Simulation summary

Within r2SCAN+rVV10, MoO2Cl2 adsorbed on a full inhibitor layer of (dimethylamino)trimethylsilane (bound by SiMe3(NMe2) → SiC5H14N* + ½ H2; 1.9 per nm²) on distorted bare cubic TaN(100) surface (slab cell with a surface area of 1.54 nm²) (remark: its electronic state is in doubt; the ideal slab's distortion is peculiar to this cell) is found to have a shortest distance from the molecule's Cl to the surface's Ta of 2.44 angstrom, a shortest distance from the molecule's O to the surface's Ta of 1.89 angstrom, a vertical distance of the precursor's Mo above the undisturbed layer's highest heavy atom of -3.0 angstrom and a net molecular charge in the adsorbed state (Bader partitioning) of -1.95 e.